We ran HSE06 hybrid DFT on N on C's site in C in Fd-3m (charge -1) (remark: from a small supercell, whose images affect the defect strongly) and found that its separation between the nitrogen atom and each of its 3 nearest carbon atoms is 1.43 Å, its N–C stretching force constant for the 3 nearest C neighbors is 20.9 eV/Å², its N–C distance (4th nearest C atom) is 2.18 Å and its N–C stretching force constant for the 4th nearest C atom is 13.7 eV/Å².
When the Nᵢ defect in 4H-SiC (4H polytype, neutral, 1 unpaired electron) is calculated with r2SCAN meta-GGA, the dNN(N–C) is 1.38 Å, the k_stretch(N–C) for the nearest C is 35.4 eV/Å², the dNN(N–Si) is 1.68 Å, the k_stretch(N–Si) for the nearest Si is 23.6 eV/Å², the d(N–Si) for the 2nd closest Si atom is 1.71 Å and the radial N–Si force constant kr (2nd closest neighbouring Si atom) is 19.3 eV/Å².